Compound; Case; Theory; Remark; Conduction-band effective mass [m_0]
ZrSSe; two-dimensional crystal; PBEsol; doubtful: the k-points may have missed a band edge, or a crossing of bands; 0.86